Calculated properties

C4O2Se4 in P21/c, biaxially strained by +1.5% in the (010) plane | r2SCAN+D3(BJ) | average electron effective mass: 2.26 m₀
Ga2O3 (gallium oxide) in Pnma | rev-vdW-DF2 | average electron effective mass: 0.24 m₀; vs measured: Ga2O3 (β, C2/m): electron mass = 0.28 m_e (single crystal, approximate)